Simulation summary

Calculations on HF adsorbed on Ir(211) already carrying 12.8 F adatoms per square nanometre (1.09 nm² cell) with rev-vdW-DF2 (remark: the layer rearranges into a higher form than its reference, and a lower one may exist; an adsorbed state may be short-lived) yield a shortest bond from adsorbate F to surface Ir of 2.17 Å and a F-H bond length within the adsorbate of 1.05 Å.